r2SCAN predicts that a Ga atom (bonded to 4 O at 1.81 to 1.89 Å) in gallium zinc oxide (amorphous, 2 Ga per 1 Zn) (quenched structure 2, no defects) (remark: such values missed their lab check; a learned potential made the glass) has a C_Q(⁷¹Ga) of 15.6 MHz and a quadrupolar asymmetry of 0.25.

LAK on r2SCAN geometries predicts that a Ga atom (bonded to 5 O; to 4 O without the defect; 3.61 Å from the defect) at interstitial H (charge -1; as H on metal; nearest metals In at 1.9 Å, In at 2.3 Å, In at 2.7 Å, In at 3.2 Å and Ga at 3.4 Å) in indium gallium oxide (amorphous, 1 In per 1 Ga) (remark: such values missed their lab check; a learned potential made the glass; usually not the lowest form at this charge) has a C_Q(⁷¹Ga) of 22.9 MHz.

r2SCAN with semicore states predicts that a Ga atom (bonded to 5 O at 1.84 to 2.05 Å) in indium gallium oxide (amorphous, 1 In per 5 Ga) (quenched structure 2, no defects) (remark: such values missed their lab check; a learned potential made the glass) has a C_Q(⁷¹Ga) of 19.9 MHz.

r2SCAN predicts that a Ga atom (bonded to 4 O at 1.82 to 1.90 Å) in melt-quenched amorphous InGaZnO<sub>4</sub> (quench rate 3 K/ps) (quenched structure 2, no defects) (remark: such values missed their lab check; a learned potential made the glass; the sign means little, as η is near 1) has a C_Q(⁷¹Ga) of -17.2 MHz and a quadrupolar asymmetry of 0.99.

r2SCAN gives a Ga atom (bonded to 4 O; 3.01 Å from the defect) at an O vacancy holding two H (charge +2; as one H on metal and a hydroxyl; the missing O was bonded to 1 In, 1 Ga and 2 Zn; nearest metals In at 1.8 Å, Zn at 2.0 Å, Zn at 2.2 Å, Ga at 2.4 Å and Zn at 3.6 Å) in amorphous In-Ga-Zn oxide (In:Ga:Zn = 2:1:1) (remark: such values missed their lab check; a learned potential made the glass; the sign means little, as η is near 1) a C_Q(⁷¹Ga) of -8.9 MHz and a quadrupolar asymmetry of 0.95.

r2SCAN with semicore states gives a Ga atom (bonded to 4 O at 1.81 to 1.88 Å) in amorphous In-Ga-Zn oxide (In:Ga:Zn = 1:1:2) (defect-free, quenched sample 2) (remark: such values missed their lab check; a learned potential made the glass) a C_Q(⁷¹Ga) of -19.7 MHz.

HSE06 on r2SCAN geometries gives a Ga atom (bonded to 4 O; 3.76 Å from the defect) at interstitial H (charge -1; as H on metal; nearest metals Ga at 1.7 Å, Ga at 2.0 Å, Ga at 2.5 Å, Zn at 2.9 Å and Ga at 3.1 Å) in gallium zinc oxide (amorphous, 5 Ga per 1 Zn) (remark: such values missed their lab check; a learned potential made the glass; usually not the lowest form at this charge) a C_Q(⁷¹Ga) of -15.1 MHz.

r2SCAN predicts that a Ga atom (bonded to 4 O; 3.77 Å from the defect) at an O vacancy holding one H (charge -1; as H on metal; the missing O was bonded to 3 Ga; nearest metals Ga at 1.1 Å, Ga at 1.6 Å, Ga at 2.5 Å, Ga at 3.1 Å and Ga at 3.4 Å) in amorphous Ga<sub>2</sub>O<sub>3</sub> (remark: such values missed their lab check; a learned potential made the glass; metals trap two of the electrons, and in HSE06 such forms are almost never as stable as charge +1) has a C_Q(⁷¹Ga) of -16.9 MHz and a quadrupolar asymmetry of 0.72.

r2SCAN gives a Ga atom (bonded to 4 O; 3.25 Å from the defect) at interstitial H (charge -1; as a hydroxyl; nearest metals Zn at 2.5 Å, Ga at 2.5 Å, Ga at 2.6 Å, Ga at 2.8 Å and Ga at 3.2 Å) in amorphous phase of In-Ga-Zn-O with 2:3:1 cation stoichiometry (remark: such values missed their lab check; a learned potential made the glass; metals trap two of the electrons, and in HSE06 such forms are almost never as stable as charge +1) a C_Q(⁷¹Ga) of -17.6 MHz and a quadrupolar asymmetry of 0.53.

LAK on r2SCAN geometries gives a Ga atom (bonded to 4 O; to 5 O without the defect; 3.23 Å from the defect) at an O vacancy (charge +2; the missing O was bonded to 1 In, 1 Ga and 1 Zn; nearest metals In at 2.4 Å, Zn at 2.4 Å, Ga at 3.2 Å, Ga at 3.3 Å and In at 3.4 Å) in amorphous phase of In-Ga-Zn-O with 1:3:2 cation stoichiometry (remark: such values missed their lab check; a learned potential made the glass; includes a lasting rearrangement of the glass) a C_Q(⁷¹Ga) of 15.8 MHz.

r2SCAN with semicore states gives a Ga atom (bonded to 4 O at 1.80 to 1.90 Å) in amorphous In-Ga-Zn oxide (In:Ga:Zn = 2:2:1) (defect-free, quenched sample 3) (remark: such values missed their lab check; a learned potential made the glass) a C_Q(⁷¹Ga) of -23.0 MHz.

HSE06 on r2SCAN geometries predicts that a Ga atom (bonded to 4 O; 3.31 Å from the defect) at an O vacancy (charge 0; the missing O was bonded to 1 In, 1 Ga and 1 Zn; nearest metals Ga at 1.4 Å, Zn at 1.5 Å, In at 2.8 Å, Ga at 3.3 Å and Zn at 3.5 Å) in amorphous In-Ga-Zn oxide (In:Ga:Zn = 1:1:4) (remark: such values missed their lab check; a learned potential made the glass) has a C_Q(⁷¹Ga) of -21.6 MHz.

HSE06 on r2SCAN geometries predicts that a Ga atom (bonded to 4 O; 2.34 Å from the defect) at an O vacancy holding one H (charge -1; as H on metal; the missing O was bonded to 3 Ga; nearest metals Ga at 1.5 Å, Ga at 1.6 Å, Ga at 2.1 Å, Ga at 2.7 Å and Ga at 3.4 Å) in amorphous phase of In-Ga-Zn-O with 1:4:1 cation stoichiometry (remark: such values missed their lab check; a learned potential made the glass; metals trap two of the electrons, and in HSE06 such forms are almost never as stable as charge +1) has a C_Q(⁷¹Ga) of -21.0 MHz.

LAK on r2SCAN geometries predicts that a Ga atom (bonded to 4 O; 3.26 Å from the defect) at interstitial H (charge +1; as a hydroxyl; nearest metals In at 2.5 Å, In at 2.7 Å, In at 2.7 Å, In at 2.9 Å and In at 3.2 Å) in indium gallium oxide (amorphous, 3 In per 1 Ga) (remark: such values missed their lab check; a learned potential made the glass) has a C_Q(⁷¹Ga) of 18.8 MHz.

LAK on r2SCAN geometries predicts that a Ga atom (bonded to 5 O; 3.63 Å from the defect) at an O vacancy (charge 0; the missing O was bonded to 1 Ga and 3 Zn; nearest metals Zn at 1.5 Å, Zn at 1.6 Å, Zn at 1.6 Å, Ga at 2.7 Å and In at 3.5 Å) in amorphous phase of In-Ga-Zn-O with 1:2:1 cation stoichiometry (remark: such values missed their lab check; a learned potential made the glass; the sign means little, as η is near 1) has a C_Q(⁷¹Ga) of 8.5 MHz.

LAK on r2SCAN geometries gives a Ga atom (bonded to 4 O at 1.85 to 1.88 Å) in indium gallium oxide (amorphous, 1 In per 2 Ga) (quenched structure 2, no defects) (remark: such values missed their lab check; a learned potential made the glass) a C_Q(⁷¹Ga) of 9.6 MHz.

r2SCAN gives a Ga atom (bonded to 4 O; 2.45 Å from the defect) at interstitial H (charge -1; as a hydroxyl; nearest metals Zn at 2.3 Å, Zn at 2.4 Å, Ga at 2.4 Å, Zn at 2.7 Å and Zn at 2.9 Å) in amorphous phase of In-Ga-Zn-O with 1:3:6 cation stoichiometry (remark: such values missed their lab check; a learned potential made the glass; metals trap two of the electrons, and in HSE06 such forms are almost never as stable as charge +1; the sign means little, as η is near 1) a C_Q(⁷¹Ga) of -12.7 MHz and a quadrupolar asymmetry of 0.93.